Calculated properties

1. a Si dangling bond (backed by three O) near the interface of SiO2 on Si(001), 3.1 Å into the amorphous SiO2 from interface 1, total charge 0, reaction: Si-H → bare Si + H on a nearby anion: r²SCAN (remark: one path at one site in one model; only H's modes are counted; the same calculation in HSE06 missed its lab check) forward-barrier shift from zero-point motion with hydrogen -0.087 eV, forward-barrier shift from zero-point motion with deuterium -0.061 eV, zero-point energy correction to the reverse barrier for hydrogen -0.154 eV, zero-point correction to the reverse barrier with deuterium -0.109 eV, reaction-energy shift from zero-point motion for ¹H 0.067 eV, zero-point energy correction to the reaction energy, with deuterium 0.047 eV